DFT results

Crystal  Symmetry  System  Theory  Result
V2CGe  R3m  neutral C vacancy (Vac_C), 28-atom cell  r2SCAN+rVV10  DOS near EF (about ±0.4 eV) 0.600 states/eV per atom
Pd5ZnSe  P4/mmm  Ag substitutional on Pd (Ag_Pd) (12-fold site), 1 in 20  r²SCAN  DOS near EF (about ±0.4 eV) 0.317 states/eV per atom
Mg2FeRh4Ge  P4/mmm  neutral Ge-on-Fe antisite (Ge_Fe), 32-atom cell  r2SCAN+rVV10  DOS near EF (about ±0.4 eV) 0.237 states/eV per atom; near-EF spin polarization -11.64 %; total spin magnetic moment of the cell 14.14 μ_B; maximum local spin moment 3.576 μ_B
perovskite Ti3AlC  -  Nb substitutional on Al (Nb_Al), 25% Nb  mBEEF  DOS near EF (about ±0.4 eV) 0.675 states/eV per atom